cubic rocksalt (B1) GaN with magnesium and molybdenum substituting 25% and 8.33% of the cations, respectively, stress-free, one quasi-random Ga32Mg12Mo4N48 cell | HSE06 on r2SCAN+rVV10 geometries (remark: the same calculation in r2SCAN+rVV10 missed its lab check) | energy relative to the wurtzite phase 465.2 meV per formula unit
amorphous SiO2 with 4.1 OH groups/nm², F atom (in F3Nb; bonded to Nb; one of 3 alike) of the adsorbed product of the step O-H* + O-NbF4* → (O)2NbF3* + HF (earlier: NbF5 monomer binds at O-H and loses F as HF), coverage 0.69 per nm² | PBEsol ΔSCF on r2SCAN+rVV10 geometries (remark: its lab check passed, but had no case like this; one small patch, and a learned potential made the glass; the surface is metastable, as it has a lower form; the product may have lower forms) | F 1s binding energy (referenced to the vacuum level of the adsorbate-free surface, calibrated to one measured line) 691.00 eV
Cl_O in low-density a-InGaZnO4 (5.24 g/cm³), at an O site originally bonded to Zn at 2.02 Å, Zn at 2.04 Å, In at 2.22 Å, In at 2.23 Å | r²SCAN (remark: a learned potential made the glass; not checked against measurements; one site in one model) | Fermi level, counted upwards from the conduction band minimum, at which the ion takes two electrons and parts into a neutral O vacancy and a distant ion (charge +1) 0.83 eV
amorphous In-Zn oxide (In:Zn = 1:5), Zn atom (bonded to 4 O at 1.96 to 2.07 Å), defect-free, quenched sample 3 | r2SCAN with semicore states (remark: such values missed their lab check; a learned potential made the glass) | ⁶⁷Zn NQCC (C_Q) 28.6 MHz
tetragonal rutile tin dioxide, Sb–Ga complex (Sb_{Sn}–Ga_{Sn}), charge +1, spin 1/2, about Cs symmetry, nucleus: Sn with 6 O at 2.05 to 2.09 Å, 4.72 Å from the atom with the most spin, mean of 2 alike | HSE06 (remark: the isotropic part lacks core polarization) | smallest-magnitude principal value of the ¹¹⁹Sn hyperfine tensor 16.6 MHz | intermediate-magnitude principal component of the tin-119 hyperfine interaction 19.8 MHz | largest-magnitude principal value of the ¹¹⁹Sn hyperfine tensor 19.9 MHz
interstitial H in amorphous In-Sn-Zn oxide (In:Sn:Zn = 4:1:1), 150-atom sample no. 6, Fermi level at the conduction band minimum, against ½H2 | HISS (remark: a learned potential made the glass; not checked against measurements) | formation energy of the energetically most favourable site, charge +1 -1.39 eV | energy of formation at the most favourable site (charge -1, only the hydride included at -1) 0.97 eV | formation energy E_f at the most favorable site for OH with two neighboring trapped electrons at charge -1 0.09 eV
Rh(acac)(CO)2/CH3CH2OH thermal ALD process for Rh on Rh(111), doses: 10 Pa for 2 s then 100 Pa for 10 s, with 5 s purges, acac: acetylacetonate | a mean-field microkinetic model on rev-vdW-DF2 (worse than guessing on published processes) (remark: this model missed its lab check; the model has no sink for the precursor's carbon, so any that stays limits growth; saturation is unsure, as dense layers rebuild the surface; no growth of Rh, with solid C favoured; that may be false, as this functional puts deposition too far uphill) | net growth per cycle (GPC) of Rh at 100 °C 0.011 atoms/nm²
CH3O adsorbed on Ir(211) precovered with 1.6 hfac per nm², 1.82 nm² cell, hfac: hexafluoroacetylacetonate | rev-vdW-DF2 (remark: this method missed its lab check on clean surfaces; the clean surface's cell may differ in width) | adsorption energy difference from the bare surface (positive if weaker) -0.21 eV
tungsten disulfide (WS2), PKA on the S sublattice, 2H polytype, bonded to 3 W, 168-atom cell at 0 K, at r2SCAN+rVV10's lattice, kicked about 3° off [11-20], 47° from pointing at a bonded neighbour, on a line that passes 0.2 Å from the S atom 3.2 Å ahead | r2SCAN molecular dynamics (remark: not checked against measurements; from the kinematics of one head-on collision with a free atom) | lowest Xe ion impact energy that can deliver the threshold recoil for any residual damage 37.6 eV | threshold electron energy for any lasting knock-on damage 273 keV
aqueous cleavage of the Si-P bond of SiH2(OH)-PH2 (a cluster model of phosphorus-doped silicon) by water (helped by NH3), 3 further explicit waters, etchant at 1 mol/L, associative path | DLPNO-CCSD(T)/CBS//B3LYP-D4 plus ωB97M-V/SMD solvation (remark: this method missed its lab check) | relative Gibbs energy of the pre-reactive complex (25 °C, separated reactants as zero) 22.2 kJ/mol | Gibbs free energy difference ΔG at 25 °C of transition state 1 (Si-O formation accompanied by H transfer) with respect to the sum of the isolated reactants 59.9 kJ/mol | relative free energy ΔG of the adduct IM1 at 25 °C (separated reactants taken as zero) 42.5 kJ/mol | G_rel(TS2) at 25 °C (Si–P bond rupture, isolated reactants = 0) 46.5 kJ/mol | second-intermediate free energy referenced to the free reactants (bond broken, entering group bonded to the centre, 25 °C) 17.4 kJ/mol | ΔG‡ for H transfer via TS3 measured from the separated reactants at 25 °C 27.9 kJ/mol
the second intermediate in the aqueous cleavage of the Ge-Ge bond of Ge(OGeH3)(GeH3)2-GeH3 (a cluster model of germanium under its native oxide) by water, 3 further explicit waters, in pure water, associative path; at this point: with the bond broken and a new group on the center | ωB97M-V/SMD//B3LYP-D4 | IAO partial charge of the central Ge 0.89 e | leaving Ge atom charge (IAO) -0.33 e
gaseous Al(NH2)Cl2 | ωB97X-D3(BJ) | total dipole moment 2.36 D
otherwise H-saturated Ge(110) surface, band of the symmetric B-H stretch of BH2 bonded to two Ge (one mode per cell) at the reacting site after the step B2H6(g) → BH3* + BH3(g) (at two bonded surface atoms (bare Ge and bare Ge)), 1.4 nm² cell | rev-vdW-DF2 (remark: not checked against measurements; the product may have lower forms) | per-cell infrared absorption intensity for light polarized normal to the surface 13 km/mol
amorphous Ga-Zn oxide (Ga:Zn = 5:1), O atom (bonded to 2 Ga and 1 Zn at 1.80 to 2.06 Å), defect-free, quenched sample 4 | LAK on r2SCAN geometries (remark: such values missed their lab check; a learned potential made the glass) | nuclear quadrupole coupling constant C_Q of ¹⁷O 4.41 MHz
β-gallium oxide (#12), Ca-on-Ga substitution (Ca_{Ga}), on the Ga site with 6 O neighbours at a mean 2.00 Å, net spin 1 μB at charge 0 and 0 μB at charge -1 | DD-r2SCAN (remark: such values missed their lab check) | spectral width of the emission at T = 0 K (e⁻ capture, initial q = 0) 0.59 eV
MFM capacitor at V = 0 (film: Pca21 Hf0.5Zr0.5O2 (001), both electrodes: TiN (111) with Ti termination), 8 cation planes thick, ordered alloy, rock-salt TiN strained to fit the film, abrupt single-domain model, polarization counted from cubic fluorite, with Zr in place of all the outermost cations at its top interface, polarized away from the top interface | TASK on r2SCAN+rVV10 geometries (remark: not checked against measurements; the film became distorted at an interface) | out-of-plane electric field in the film (negative when opposite to the polarization) -3.8 MV/cm
Ru(10-10) with adsorbed SiH2Cl2 and no other surface species or termination layer, coverage 1.09 per nm², reacted: split into SiH (on Ru), H (on Ru) and 2 × Cl (on Ru), 1 Si-H and 2 Si-Cl bonds opened | vdW-DF2 (remark: the same calculation in r2SCAN+rVV10 missed its lab check; other products may be lower) | reactive adsorption energy relative to the gas-phase molecule (negative = exothermic) -2.90 eV
F-terminated Si0.5Ge0.5(100)-(2×1) surface with one F per dimer atom, etch step (*Ge)(*GeF)(*Si)SiF + F(g) → (*Ge)(*GeF)SiF2 + *Si• (F• breaking the Si-Si back bond), at a site where one Si atom starts bonded to F at 1.59, Si at 2.36, Ge at 2.39, Ge at 2.47 Å, 1.22 nm² cell | RPBE//r2SCAN+rVV10 (remark: not checked against measurements; a structure isn't fully relaxed; its electronic state is in doubt; one random arrangement of the alloy) | ΔE from the separated reactants to the product -3.48 eV
complex of one nitrogen vacancy and 2 hydrogen atoms near the interface of Si3N4 on Si(001), 0.3 Å into the amorphous Si3N4 from interface 1 | r²SCAN (remark: one site in one model; the defect moves or rebonds away from this site; not checked against measurements) | binding energy (positive if bound) relative to 2 separate atoms of interstitial H 4.3 Å into the amorphous Si3N4 (Fermi level at mid-gap of Si) 3.17 eV | binding energy (positive if bound) relative to 2 separate atoms of interstitial H 4.3 Å into the amorphous Si3N4 (Fermi level at the CBM of Si) 3.31 eV
hydroxylated m-HfO2(001) (7.6 μ-OH per nm²), band of the bend of OH bonded to two Hf (the 2nd highest in wavenumber of 3 such; 4 modes per cell), 1.1 nm² cell | r2SCAN+rVV10 (remark: such values missed their lab check in r2SCAN+rVV10) | mean harmonic wavenumber weighted by IR intensity 715 1/cm | harmonic band position after H → D exchange 539 1/cm
Si–O bond cleavage in the borosilicate glass cluster model Si(OH)3–OB(OH)3⁻ by aqueous H2F3⁻, 3 further explicit waters, etchant at 1 mol/L, associative path | ωB97M-V/SMD//B3LYP-D4 (remark: this method missed its lab check; continuum solvation is poor at so high a charge) | overall free-energy barrier ΔG‡ (25 °C, largest climb from the reactants or any earlier minimum) 42.6 kJ/mol | log10 of the pseudo-first-order Eyring rate constant per bond in s⁻¹ at 25 °C and 1 mol/L etchant 5.3 | log10 k_Eyring (second order, per bond, k in L mol⁻¹ s⁻¹, dilute limit, 25 °C) 6.0
Cu2Lu (#74), (110) top surface, current in that plane and perpendicular to [1-11], single crystal with fully diffuse surfaces | r2SCAN + a Boltzmann size-effect model (remark: not checked against measurements; its bulk resistivity comes from a calculation that missed its lab check) | 295 K resistivity of a 5 nm-thick film 43.1 micro-ohm cm | 295 K resistivity of a 10 nm-thick film 32.7 micro-ohm cm | 295 K resistivity of a 20 nm-thick film 27.5 micro-ohm cm
clean (100) surface of MgO, C atom (bonded to 3 H and N; one of 4 alike) of intact adsorbed Zr(NEtMe)4, coverage 0.71 per nm² | r2SCAN ΔSCF on r2SCAN+rVV10 geometries (remark: not checked against measurements) | C 1s core-level binding-energy shift relative to C bonded to 3 H and N in gaseous Zr(NEtMe)4, averaged over 4 such atoms -0.82 eV | initial-state part of the C 1s shift (relative to C bonded to 3 H and N in gaseous Zr(NEtMe)4, a mean over 4 such atoms) 0.12 eV | final-state (screening) part of the C 1s shift (relative to C bonded to 3 H and N in gaseous Zr(NEtMe)4, a mean over 4 such atoms) -0.94 eV
TiO2:La,P (rutile, 1 La_Ti + 1 P_Ti in 16 f.u.), lowest arrangement found, stress-free, space group P1, the ideal rutile cell's axes a ≤ b | PBEsol (remark: the same calculation in PBEsol on the r2SCAN+rVV10 structure missed its lab check; the rutile cell is partly reconstructed; the rutile cell can't hold a distortion that may lower it) | clamped-ion permittivity ε∞,a 6.12 | relative permittivity at optical frequencies for E ∥ b 6.28 | optical dielectric constant along the c axis 7.05
ruthenium interstitial in amorphous Ge2As3Se5, mean over cells' lowest sites | DD-PBE0 on r2SCAN geometries (remark: not checked against measurements; a learned potential made the glass; the guest binds to a flaw of the glass in some cells) | charge-state transition level (+/2+) referenced to the VBM 0.24 eV | charge-state transition level (0/+) referenced to the VBM 0.52 eV | charge-state transition level (−/0) referenced to the VBM 1.23 eV
a-GaZnO (Ga:Zn = 1:2), Zn atom (bonded to 4 O; 3.01 Å from the defect) at interstitial H (charge -1; as H on metal; nearest metals Zn at 1.6 Å, Ga at 2.9 Å, Zn at 3.0 Å, Zn at 3.2 Å and Ga at 3.4 Å) | HSE06 on r2SCAN geometries (remark: such values missed their lab check; a learned potential made the glass; usually not the lowest form at this charge; the sign means little, as η is near 1) | ⁶⁷Zn NQCC (C_Q) -24.9 MHz
aqueous conversion of [Hf(C9H6NO)(OH)3(H2O)] (distorted octahedral, singlet, ligand bound by 1 phenolic O and 1 ring N) to [Hf(C9H7NO)(OH)4(H2O)] (octahedral, singlet, ligand bound by 1 phenolic O, protonated at ring N), balanced by liquid water; ligand, in any protonation state: 8-hydroxyquinolinate | r2SCAN-D4/SMD//B3LYP-D4 with no outer waters (remark: not checked against measurements) | Gibbs energy change under standard-state conditions at 25 °C 17.9 kJ/mol
uncovered (100) face of copper, Si atom (bonded to 2 N and 2 C) of intact adsorbed SiMe2(NMe2)2, coverage 0.99 per nm² | r2SCAN ΔSCF on r2SCAN+rVV10 geometries (remark: its lab check passed, but had no case like this; the hole is probably overscreened in this small cell) | binding energy of the Si 2p3/2 photoemission line (zero at the Fermi level, calibrated using one measured line) 102.01 eV
IrAl3 (#194), free-standing (10-10) slab, 0.83 nm thick,, 7 atomic layers, both faces Al-terminated, 300 K, current along [1-210] | r²SCAN (remark: not checked against measurements) | ballistic conductance per width G/W at -0.2 eV relative to the Fermi level 4.51 G₀/nm | ballistic conductance per width G/W at -0.1 eV relative to the Fermi level 4.34 G₀/nm | ballistic conductance per width G/W at +0.1 eV relative to the Fermi level 3.10 G₀/nm | ballistic conductance per width G/W at +0.2 eV relative to the Fermi level 3.26 G₀/nm
wurtzite gallium nitride, F–Cd complex (F_{i}–Cd_{Ga}), charge -1, C1 but nearly Cs symmetry, atom: the defect's F, with 3 Ga, 4 N and 1 Cd as neighbours | r²SCAN | largest wavenumber from the one-atom partial Hessian (rest of the lattice frozen) 473 1/cm | second-highest vibrational wavenumber from the single-atom partial Hessian (all other atoms frozen) 433 1/cm | Einstein wavenumber along the softest principal axis (all other atoms fixed) 331 1/cm
a-GaZnO (Ga:Zn = 1:5), Zn atom (neighbours O at 1.91, 1.93, 2.01 and 2.01 Å; nearest metal Zn at 2.77 Å; 2.27 Å from the defect) at interstitial H (charge +1; as a hydroxyl; nearest metals Zn at 2.3 Å, Zn at 2.5 Å, Zn at 2.5 Å, Zn at 2.6 Å and Zn at 2.7 Å) | LAK ΔSCF on r2SCAN geometries (remark: not checked against measurements; a learned potential made the glass; without the cell's charged background, about 0.2 eV higher per unit of positive charge) | XPS chemical shift ΔEb of the Zn 2p level relative to its mean in the defect-free film -0.17 eV
gas-phase ion-pair formation e⁻ + SiCl3(hfac) → SiCl3⁺ + hfac⁻ + e⁻, hfac: hexafluoroacetylacetonato | r2SCAN-D4//ωB97X-D3(BJ) (remark: not checked against measurements) | thermochemical threshold at 0 K 7.87 eV